Calculated properties

Within r2SCAN+rVV10, pyridine adsorbed on a-SiO$_{2}$ with an OH site density of 4.1 sites/nm² (1.45 nm² surface unit cell) (remark: not checked against measurements; one patch of a glass that a learned potential made; the slab has a lower form) is found to have a molecular adsorption energy (negative if bound) of -1.17 eV.
Within r2SCAN+rVV10, Mo(CO)6 adsorbed on a full inhibitor layer of butylamine (bound by BuNH2 → C4H10N* + ½ H2; 6.1 per nm²), less one molecule per cell, on bare W(110) (1.48 nm² cell) (remark: not checked against measurements; it binds more strongly between the inhibitors) is found to have a molecular adsorption energy (negative if bound) of -0.40 eV.
Within r2SCAN+rVV10, HfI4 adsorbed on a full inhibitor layer of acetylacetone (enol) (bound by Hacac → C5H7O2* + ½ H2; 2.7 per nm²), less one molecule per cell, on bare Cu(111) slab (1.48 nm² surface unit cell) (remark: not checked against measurements; the inhibitors move aside, over an unknown barrier) is found to have a molecular adsorption energy (negative if bound) of -3.62 eV.
Within RPBE//r2SCAN+rVV10, C6H6 adsorbed on bare Ru(0001) slab (1.01 nm² surface unit cell) (remark: not checked against measurements) is found to have a molecular adsorption energy (negative if bound) of -0.57 eV.
Within optB88-vdW//r2SCAN+rVV10, MoO2Cl2 adsorbed on a full inhibitor layer of HCOOH (bound by HCOOH + OH* → CHO2* + H2O; 4.5 per nm²) on a-Al$_{2}$O$_{3}$ with an OH site density of 7.2 sites/nm² (1.11 nm² surface unit cell) (remark: not checked against measurements; one patch of a glass that a learned potential made; the slab has a lower form) is found to have a molecular adsorption energy (negative if bound) of -1.07 eV.
Within optB88-vdW//r2SCAN+rVV10, Mo(CO)6 adsorbed on a full inhibitor layer of hexafluoroacetylacetone (enol) (bound by Hhfac → C5HO2F6* + ½ H2; 2.6 per nm²) on bare Mo(110) slab (1.54 nm² surface unit cell) (remark: not checked against measurements) is found to have a molecular adsorption energy (negative if bound) of -0.55 eV.
Tetrakis(dimethylamido)hafnium adsorbed on bare a-HfO$_{2}$ (1.19 nm² surface unit cell) was studied in r2SCAN+rVV10 (remark: one patch of a glass that a learned potential made; the adsorbed molecule has a nearly broken bond), where its molecular adsorption energy (negative if bound) equals -3.91 eV.
H2 adsorbed on amorphous Si3N4 with 4.3 NH2 and 4.3 NH per nm², carrying the product of Mo(C6H6)2 → Mo(C6H6)* + C6H6 (1.16 nm² cell) was studied in HSE06-D3(BJ)//r2SCAN+rVV10 (remark: not checked against measurements; includes a rearrangement of the surface; one patch of a glass that a learned potential made; the adsorbed molecule has a nearly broken bond; the precursor's own reaction is doubtful; the slab has a lower form), where its molecular adsorption energy (negative if bound) equals -0.19 eV.
(benzene)(1,3-cyclohexadiene)ruthenium adsorbed on a full inhibitor layer of butanethiol (bound by BuSH → C4H9S* + ½ H2; 5.6 per nm²), less one molecule per cell, on clean TiN(100) (1.78 nm² surface unit cell) was studied in r2SCAN+rVV10 (remark: not checked against measurements; the reference layer relaxed to a lower form), where its molecular adsorption energy (negative if bound) equals -0.62 eV.
Within HSE06-D3(BJ)//r2SCAN+rVV10, tetrakis(dimethylamido)hafnium adsorbed on a full inhibitor layer of acetic acid (bound by AcOH + OH* → C2H3O2* + H2O; 5.7 per nm²), less one molecule per cell, on wurtzite-type CoO(0001) surface with a bridging OH coverage of 5.7 nm⁻² (model of the native oxide of Co) (1.40 nm² surface unit cell) (remark: not checked against measurements) is found to have a molecular adsorption energy (negative if bound) of -0.84 eV.
HfCl4 adsorbed on a full inhibitor layer of butylphosphonic acid (bound by BuPO3H2 + H* → PC4H10O3* + H2; 5.1 per nm²) on H-capped silicon (100)-(2×1) surface, one H on each atom of the dimers (1.18 nm² surface unit cell) was studied in HSE06-D3(BJ)//r2SCAN+rVV10 (remark: not checked against measurements), where its molecular adsorption energy (negative if bound) equals -0.47 eV.
MoO2Cl2 adsorbed on a full inhibitor layer of trimethoxy(propyl)silane (bound by Si(nPr)(OMe)3 + H* → SiC5H13O2* + CH4O; 2.0 per nm²) on a-TiO$_{2}$ with an OH site density of 4.1 sites/nm² (1.46 nm² surface unit cell) was studied in r2SCAN+rVV10 (remark: not checked against measurements; one patch of a glass that a learned potential made), where its molecular adsorption energy (negative if bound) equals -1.34 eV.
Aniline adsorbed on hydrogen-passivated Si$_{0.5}$Ge$_{0.5}$(100)-(2×1) surface with a single H on every dimer atom (1.22 nm² surface unit cell) was studied in r2SCAN+rVV10 (remark: not checked against measurements; one random arrangement of the alloy), where its molecular adsorption energy (negative if bound) equals -0.40 eV.
Bis(tert-butylimido)bis(dimethylamido)molybdenum adsorbed on NH$_{2}$/NH$_{3}$-terminated AlN(0001), with NH$_{2}$ on 3/4 and NH$_{3}$ on 1/4 of the topmost Al atoms (1.00 nm² surface unit cell) was studied in optB88-vdW//r2SCAN+rVV10 (remark: not checked against measurements; crowded by its periodic images; the polar slab has an unscreened field), where its molecular adsorption energy (negative if bound) equals -1.28 eV.
Within r2SCAN+rVV10, MoO2Cl2 adsorbed on a full inhibitor layer of butanethiol (bound by BuSH + OH* → C4H9S* + H2O; 4.1 per nm²), less one molecule per cell, on amorphous MoO$_{3}$ surface bearing 4.1 OH groups per square nanometer, a model of the native oxide on Mo metal (1.46 nm² surface unit cell) (remark: not checked against measurements; one patch of a glass that a learned potential made) is found to have a molecular adsorption energy (negative if bound) of -1.00 eV.
Bis(2,4-dimethylpentadienyl)ruthenium adsorbed on model native oxide of W: a-WO$_{3}$, 4.1 OH nm⁻² (1.46 nm² surface unit cell) was studied in HSE06-D3(BJ)//r2SCAN+rVV10 (remark: not checked against measurements; one patch of a glass that a learned potential made), where its molecular adsorption energy (negative if bound) equals -1.24 eV.